crystal  case  method  remark  result
initially bare cubic TaN(100), then modified (added Cl: 2.6 per nm²)  recoil ejection of Cl from the surface, kick along the outward normal to the Cl atom, which has 1 Cl-Ta bond to the surface and is outermost, 0.77 nm² cell at 0 K  PBEsol on r2SCAN geometries  not checked against measurements  frozen-geometry removal energy E_rem of neutral Cl 4.64 eV
a-HfO₂ with each replaced O exchanged for 2 F, 10.0 per nm², starting from the bare surface  recoil ejection of HfF from the surface, kick along the outward normal to the group HfF as a whole with ligands that it shared with its neighbours, which has 3 Hf-O, 2 Hf-F and 1 F-Hf bonds to the surface and whose Hf lies 3.39 Å below the highest atom, 1.19 nm² cell at 0 K  r2SCAN+rVV10 on r2SCAN geometries  not checked against measurements; a learned potential made the glass  single-point removal energy of neutral HfF with no geometry optimization 21.05 eV
H-passivated Si(110) (one H per top-layer Si) after substitution of F for H at 9.6 nm⁻²  recoil ejection of F from the surface, kick along the outward normal to the F atom, which has 1 F-Si bond to the surface and lies 0.05 Å below the highest atom, 1.25 nm² cell at 0 K  RPBE on r2SCAN geometries  the same calculation in r2SCAN missed its lab check on differences between elements' cohesive energies  frozen-geometry removal energy E_rem of neutral F 5.40 eV
rearranged form of amorphous SiO2 with OH, then modified (added HCl: 0.7 per nm²)  recoil ejection of H from the surface, kick along the outward normal to the H atom and not to its ligands, which has 1 H-Cl bond to the surface or its ligands and lies 0.71 Å below the highest atom, 1.45 nm² cell at 0 K  HSE06 on r2SCAN geometries  not checked against measurements; a learned potential made the glass  frozen-geometry removal energy E_rem of neutral H 4.75 eV